First-principles data

Formula, System, Functional, Remark, Result
"substitutional O on the As site at the ErAs(001)/GaAs(001) interface, As-terminated", 1.56×10¹⁴ cm⁻², hybrid DFT (HSE06), the reference site may not be converged; a lone dopant may differ; an idealized interface; the same calculation in r2SCAN failed its lab check on Si and Ge, E(solute at interface) − E(solute in bulk GaAs) -3.13 eV; E(solute at interface) − E(solute in bulk ErAs) -1.20 eV; E(dopant in ErAs) − E(dopant in GaAs) -1.92 eV
MnBi (10-10)/LiCl (100), -, r²SCAN+rVV10, -, minimum interfacial distance 3.39 angstrom; potential step due to the interface dipole 0.14 eV